DFT results

At the r2SCAN+rVV10 level, SiMe3(NEt2) adsorbed on bare monoclinic WO3(001) (undissociated, 0.92 molecules/nm²) (remark: the gap nearly closes, so it's sensitive to the cell and method; at best metastable, as a reacted form is lower in r2SCAN+rVV10) shows a shortest non-bonded adsorbate H to surface W distance of 2.74 angstrom, a largest Si-N bond length change upon adsorption of 0.026 angstrom and a largest Si-C bond length change upon adsorption of 0.013 angstrom.
At the r2SCAN+rVV10 level, SiMe3(NMe2) adsorbed on W(110), with half a layer of O in threefold hollows (2×1) (undissociated, 0.88 molecules/nm²) shows a shortest non-bonded adsorbate H to surface W distance of 2.86 angstrom, a largest Si-N bond length change upon adsorption of 0.034 angstrom, a largest C-N bond length change upon adsorption of 0.016 angstrom and a largest C-H bond length change upon adsorption of -0.011 angstrom.